First-principles data

r2SCAN run on LiPtSi4 (No. 140) finished: net magnetization = 0.00 Bohr magnetons per atom
rev-vdW-DF2 run on SrCu2O3 (Cmmm) finished: net magnetization = 0.00 Bohr magnetons per atom
r2SCAN+rVV10 run on CsMg2InF6 (No. 225) finished: net magnetization = 0.00 Bohr magnetons per atom
r2SCAN run on Na3SeF (No. 221) finished: net magnetization = 0.00 Bohr magnetons per atom
r2SCAN run on OsGa2Ge (No. 136) finished: net magnetization = 0.00 Bohr magnetons per atom
r2SCAN+rVV10 run on YBr3 (P63/m) finished: net magnetization = 0.00 Bohr magnetons per atom
optB86b-vdW run on B1 KBr finished: net magnetization = 0.00 Bohr magnetons per atom
r2SCAN run on SmCd2 (No. 191) (remark: 4f moments left out) finished: net magnetization = 0.00 Bohr magnetons per atom
r2SCAN run on AgHg(CO3)F (No. 1) finished: net magnetization = 0.00 Bohr magnetons per atom
r2SCAN+rVV10 run on Rb2CuRhBr6 (No. 148) finished: net magnetization = 0.00 Bohr magnetons per atom
r2SCAN run on BaTiSi3O9 (P-6c2) finished: net magnetization = 0.00 Bohr magnetons per atom
r2SCAN+rVV10 run on RbGeIBr2 (Amm2) finished: net magnetization = 0.00 Bohr magnetons per atom